- tetragonal HfSiO4 (#141), zinc-for-hafnium substitution, charge -1, spin 1/2, about Cs symmetry, nucleus: O with 1 Si at 1.62 Å, 1 Hf at 2.16 Å and 1 Zn at 2.16 Å, 2.59 Å from the atom with the most spin: HSE (remark: this charge is never the stable one) ¹⁷O A_iso -11.1 MHz, uniaxial hyperfine constant b of the oxygen-17 nucleus (A∥ = a + 2b) -3.69 MHz, e²qQ/h for ¹⁷O 3.51 MHz, quadrupolar asymmetry parameter ηQ 0.87, integrated spin magnetization in the atom's Voronoi volume 0.019 electrons, Ns↑ − Ns↓ in the atom's PAW sphere 0.002 electrons
- monoclinic InGaZnO4 (#10), lithium–tungsten defect pair (Li_Zn–W_In), Ga and Zn ordered in rows, charge 0, spin 1, on the In site with 6 O at a mean 2.19 Å, about C1 symmetry, nucleus: O with 1 W at 1.98 Å, 1 Li at 2.05 Å and 2 In at 2.17 to 2.21 Å, 1.98 Å from the atom with the most spin: HSE (remark: sensitive to the k-mesh) ¹⁷O A_iso -2.18 MHz, uniaxial hyperfine constant b of the oxygen-17 nucleus (A∥ = a + 2b) -3.76 MHz, e²qQ/h for ¹⁷O 2.49 MHz, quadrupolar asymmetry parameter ηQ 0.32, integrated spin magnetization in the atom's Voronoi volume 0.054 electrons, Np↑ − Np↓ in the atom's PAW sphere 0.007 electrons
- MgO, aluminum–scandium defect pair (Al_Mg–Sc_Mg), charge +1, spin 1/2, about C2v symmetry, nucleus: O with 5 Mg at 2.03 to 2.12 Å and 1 Sc at 2.20 Å, 2.2 Å from the atom with the most spin, mean of 2 alike: r2SCAN on HSE06 geometries (remark: in a test radical the isotropic part was over 25% off the all-electron value) ¹⁷O A_iso -21.0 MHz, uniaxial hyperfine constant b of the oxygen-17 nucleus (A∥ = a + 2b) -4.03 MHz
- monoclinic HfO2, barium–nitrogen defect pair (Ba_Hf–N_O), charge +2, spin 1/2, on the O site with 3 Hf at a mean 2.08 Å, about C1 symmetry, nucleus: O with 1 N at 1.36 Å, 2 Hf at 2.15 to 2.27 Å and 1 Ba at 2.54 Å, 1.36 Å from the atom with the most spin: DD-PBE0 on HSE06 geometries ¹⁷O A_iso -13.7 MHz, uniaxial hyperfine constant b of the oxygen-17 nucleus (A∥ = a + 2b) -25.8 MHz, e²qQ/h for ¹⁷O -11.3 MHz, integrated spin magnetization in the atom's Voronoi volume 0.139 electrons
- HfZrO4 (Pc), N on O's site next to Sc on Hf's site, polar orthorhombic phase, Hf and Zr in alternate (001) planes, charge +3, spin 1/2, on the O site with 2 Hf and 1 Zr at a mean 2.11 Å, about C1 symmetry, nucleus: O with 1 N at 1.35 Å, 1 Sc at 2.25 Å and 2 Zr at 2.31 to 2.45 Å, 1.35 Å from the atom with the most spin: DD-PBE0 on HSE06 geometries ¹⁷O A_iso -16.5 MHz, uniaxial hyperfine constant b of the oxygen-17 nucleus (A∥ = a + 2b) -26.8 MHz, e²qQ/h for ¹⁷O -12.4 MHz, integrated spin magnetization in the atom's Voronoi volume 0.144 electrons
- 4H-SiC, gallium–oxygen defect pair (Ga_Si–O_C), 4H polytype, charge 0, spin 1/2, on the hexagonal site of Si and the quasi-cubic site of C, about C1 symmetry, nucleus: O with 2 Si at 1.76 Å and 1 Ga at 2.15 Å, part of the defect, 2.45 Å from the atom with the most spin: r2SCAN on HSE06 geometries (remark: in a test radical the isotropic part was over 25% off the all-electron value) ¹⁷O A_iso -241 MHz, uniaxial hyperfine constant b of the oxygen-17 nucleus (A∥ = a + 2b) -7.53 MHz
- corundum (Al2O3), gallium–yttrium defect pair (Ga_Al–Y_Al), charge +1, spin 1/2, about C1 symmetry, nucleus: O with 4 Al at 1.87 to 2.02 Å, 2.43 Å from the atom with the most spin: r2SCAN on HSE06 geometries (remark: in a test radical the isotropic part was over 25% off the all-electron value) ¹⁷O A_iso -24.5 MHz, uniaxial hyperfine constant b of the oxygen-17 nucleus (A∥ = a + 2b) -26.1 MHz
- monoclinic ZrO2, carbon–gallium defect pair (C_O–Ga_Zr), charge +2, spin 1/2, on the O site with 3 Zr at a mean 2.09 Å, about C1 symmetry, nucleus: O with 1 C at 1.34 Å and 2 Zr at 2.10 to 2.40 Å, 1.34 Å from the atom with the most spin: r2SCAN on HSE06 geometries (remark: in a test radical the isotropic part was over 25% off the all-electron value) ¹⁷O A_iso -20.5 MHz, uniaxial hyperfine constant b of the oxygen-17 nucleus (A∥ = a + 2b) -18.5 MHz
- C (Fd-3m), Be on C's site next to O on C's site, charge -1, spin 1/2, about Cs symmetry, nucleus: O with 2 C at 1.45 Å and 1 Be at 1.62 Å, part of the defect, 2.07 Å from the atom with the most spin: HSE ¹⁷O A_iso -173 MHz, uniaxial hyperfine constant b of the oxygen-17 nucleus (A∥ = a + 2b) -14.5 MHz, integrated spin magnetization in the atom's Voronoi volume 0.096 electrons, Ns↑ − Ns↓ in the atom's PAW sphere 0.018 electrons, Np↑ − Np↓ in the atom's PAW sphere 0.064 electrons
- ZnO, sodium–vacancy defect pair (Na_Zn–V_O), charge 0, spin 1/2, about Cs symmetry, nucleus: O with 4 Zn at 1.94 to 2.00 Å, 1.94 Å from the atom with the most spin, mean of 2 alike: r2SCAN on HSE06 geometries (remark: this charge is never the stable one; in a test radical the isotropic part was over 25% off the all-electron value) ¹⁷O A_iso -17.0 MHz, uniaxial hyperfine constant b of the oxygen-17 nucleus (A∥ = a + 2b) -3.65 MHz
- alpha-quartz GeO2 (#152), fluorine–fluorine defect pair (F_O–F_O), charge +1, spin 1/2, about C1 symmetry, nucleus: O with 2 Ge at 1.75 Å, 1.75 Å from the atom with the most spin: r2SCAN on HSE06 geometries (remark: this charge is never the stable one; in a test radical the isotropic part was over 25% off the all-electron value) ¹⁷O A_iso -76.5 MHz, uniaxial hyperfine constant b of the oxygen-17 nucleus (A∥ = a + 2b) -13.7 MHz
- beta-Ga2O3 (#12), lithium-for-gallium substitution, charge -1, spin 1/2, on the Ga site with 4 O at a mean 1.84 Å, about Cs symmetry, nucleus: O with 2 Ga at 1.78 to 1.84 Å and 1 Li at 1.83 Å, 2.94 Å from the atom with the most spin, mean of 2 alike: PBEsol on HSE06 geometries ¹⁷O A_iso -5.70 MHz, uniaxial hyperfine constant b of the oxygen-17 nucleus (A∥ = a + 2b) -16.8 MHz, e²qQ/h for ¹⁷O -4.87 MHz, integrated spin magnetization in the atom's Voronoi volume 0.112 electrons
- tetragonal SrTiO3 (I4/mcm), vanadium (V, which isn't a vacancy) on Ti's site, charge 0, spin 1/2, about C1 symmetry, nucleus: O with 2 Ti at 1.90 to 2.00 Å and 2 Sr at 2.69 to 2.72 Å, 4.29 Å from the atom with the most spin, mean of 2 alike: HSE (remark: some of the distortion may be the host's own) ¹⁷O A_iso -0.29 MHz, uniaxial hyperfine constant b of the oxygen-17 nucleus (A∥ = a + 2b) -0.51 MHz, e²qQ/h for ¹⁷O -1.17 MHz, quadrupolar asymmetry parameter ηQ 0.16, integrated spin magnetization in the atom's Voronoi volume 0.003 electrons, Np↑ − Np↓ in the atom's PAW sphere 0.002 electrons
- rutile SnO2 (P42/mnm), Cd on Sn's site, charge +1, spin 3/2, about C1 symmetry, nucleus: O with 2 Sn at 2.12 to 2.13 Å and 1 Cd at 2.31 Å, with the most spin, mean of 2 alike: DD-PBE0 on HSE06 geometries ¹⁷O A_iso -15.5 MHz, uniaxial hyperfine constant b of the oxygen-17 nucleus (A∥ = a + 2b) -42.7 MHz, e²qQ/h for ¹⁷O -13.6 MHz, integrated spin magnetization in the atom's Voronoi volume 0.866 electrons
- bixbyite In2O3 (#206), aluminum–nitrogen defect pair (Al_In–N_O), charge +2, spin 1/2, on the In site with 6 O at a mean 2.19 Å, about C1 symmetry, nucleus: O with 1 N at 1.37 Å and 2 In at 2.28 to 2.36 Å, 1.37 Å from the atom with the most spin: DD-PBE0 on HSE06 geometries ¹⁷O A_iso -20.4 MHz, uniaxial hyperfine constant b of the oxygen-17 nucleus (A∥ = a + 2b) -37.0 MHz, e²qQ/h for ¹⁷O -11.2 MHz, integrated spin magnetization in the atom's Voronoi volume 0.206 electrons
- bixbyite Y2O3, aluminum–calcium defect pair (Al_Y–Ca_Y), charge 0, spin 1/2, on the Y site with 6 O at a mean 2.28 Å and the Y site with 6 O at a mean 2.28 Å, about C1 symmetry, nucleus: O with 4 Y at 2.23 to 2.35 Å, 2.81 Å from the atom with the most spin: PBEsol on HSE06 geometries (remark: a lower, rearranged state exists) ¹⁷O A_iso -8.07 MHz, uniaxial hyperfine constant b of the oxygen-17 nucleus (A∥ = a + 2b) -11.8 MHz, e²qQ/h for ¹⁷O 1.07 MHz, integrated spin magnetization in the atom's Voronoi volume 0.075 electrons
- rutile TiO2 (P42/mnm), Co on Ti's site, charge 0, spin 1/2, about C1 symmetry, nucleus: O with 1 Co at 1.91 Å and 2 Ti at 1.93 to 2.00 Å, 1.91 Å from the atom with the most spin: r2SCAN on HSE06 geometries (remark: a lower, rearranged state exists; in a test radical the isotropic part was over 25% off the all-electron value) ¹⁷O A_iso -1.84 MHz, uniaxial hyperfine constant b of the oxygen-17 nucleus (A∥ = a + 2b) -8.34 MHz
- ZrSiO4 (I41/amd), N on O's site, charge +3, spin 1, about C1 symmetry, nucleus: O with 1 Si at 1.63 Å and 2 Zr at 2.12 to 2.27 Å, 2.91 Å from the atom with the most spin: PBEsol on HSE06 geometries (remark: this charge is never the stable one; a lower, rearranged state exists) ¹⁷O A_iso -1.62 MHz, uniaxial hyperfine constant b of the oxygen-17 nucleus (A∥ = a + 2b) -1.26 MHz, e²qQ/h for ¹⁷O -2.48 MHz, integrated spin magnetization in the atom's Voronoi volume 0.013 electrons